According to DFT-HSE06, Al2NP [Pmn21, no. 31] has a cell volume per atom of 14.6 Å³ per atom.